DFT results

compound; system; method; remark; F 1s core-electron binding energy shift (ΔCEBE) relative to F bound to S in an isolated SF6 molecule [eV]
Si0.5Ge0.5(100) with Si–OH and Ge–H on every dimer, alternating sides along the dimer row; "F atom (in F4S, which has no bond to the surface; bonded to S; accepting an H bond from O; one of 2 alike) of reacted SF6 (split into F4S (with no bond to the surface) and 2 × F (on Si)), at a coverage of 0.82/nm²"; PBEsol ΔSCF on r2SCAN+rVV10 geometries; "not checked against measurements; one random arrangement of the alloy; other products may be lower; less sure, as electrons probably drifted into a level that the hole pulls down"; -4.82